{"compound": "MoCl5(ads) → MoCl4(ads) + Cl(ads) on Mo(110) at a Cl precoverage of 5.3 nm⁻²", "system": "1.12 nm² cell", "method": "optB88-vdW//rev-vdW-DF2", "remark": "the same calculation in rev-vdW-DF2 missed its lab check on clean surfaces' barriers; the layer rearranges into a higher form than its reference, and a lower one may exist; it may split as it lands; the barrier may be too low, as DFT didn't follow the whole path", "activation barrier relative to the adsorbed reactant [eV]": 0.28, "reverse E_a relative to isolated adsorbed products [eV]": 1.40}
{"compound": "the reaction Ru(tmm)(CO)3* → Ru(CH2C(CH)CH2)(CO)3* + H* on Ru(0001) precovered with 7.5 H per nm²", "system": "1.59 nm² cell, tmm: trimethylenemethane", "method": "RPBE//rev-vdW-DF2", "remark": "an adsorbed state may be short-lived", "activation barrier relative to the adsorbed reactant [eV]": 0.33}
{"compound": "the reaction cyclo[CH(SiH)CHCHCHCH]* → (Cp)* + SiH* on Si-terminated hexagonal MoSi2(10-11)", "method": "RPBE//rev-vdW-DF2", "activation barrier relative to the adsorbed reactant [eV]": 0.81}
{"compound": "reaction Ru(acac)* → Ru* + acac* on Ru/Si-terminated CsCl-type RuSi(110)", "system": "acac: acetylacetonate", "method": "rev-vdW-DF2", "remark": "this method missed its lab check", "activation barrier relative to the adsorbed reactant [eV]": 1.10}
{"compound": "*CH2NH2 → *CHNH2 + *H on C54-TiSi2(111) (Si-terminated)", "method": "rev-vdW-DF2", "remark": "this method missed its lab check", "activation barrier relative to the adsorbed reactant [eV]": 0.96}
{"compound": "CH3C(CH2)OH* → CH3C(CH)OH* + H* on Cu(111)", "method": "r2SCAN+rVV10//rev-vdW-DF2", "remark": "the same calculation in rev-vdW-DF2 missed its lab check", "activation barrier relative to the adsorbed reactant [eV]": 1.25, "transition-state energy referenced to the vapor-phase reactant [eV]": 0.42}
{"compound": "*BBB → *B2 + *B on Al3Ti(110) (Al-terminated)", "method": "r2SCAN+rVV10//rev-vdW-DF2", "remark": "the same calculation in rev-vdW-DF2 missed its lab check; the surface itself rearranges; the saddle has no imaginary mode on a rigid slab", "activation barrier relative to the adsorbed reactant [eV]": 1.38}
{"compound": "the reaction cyclo[CH2CH2CH2CHCHCH]* → chd* + H* on Rh(211)", "system": "chd: 1,3-cyclohexadiene", "method": "r2SCAN+rVV10//rev-vdW-DF2", "remark": "the same calculation in rev-vdW-DF2 missed its lab check; the slab's lower magnetic state isn't used", "activation barrier relative to the adsorbed reactant [eV]": 0.26}